formula & space group & theory & c_v at 298 K [J/(g K)] \\
\hline
PuF5 & I4/m & r²SCAN+rVV10 & 0.376 \\